Computed values

[r2SCAN+rVV10 shifted to the HSE06 gap] Ag₃NbCl₈ (silver niobium chloride) in C222: refractive index along the a axis at 589 nm = 2.36, RI at 589 nm (along b) = 2.45, index of refraction for c-polarized light (589 nm) = 3.35